Simulation summary

rSCAN predicts that Na2CuAgCo4O8 (P-1) (remark: doubtful: it includes the strain energy of another functional's geometry) has a ΔH_mix relative to NaAgCo2O4 (C2/m) and NaCuCo2O4 (C2/m) of 11.03 meV atom⁻¹.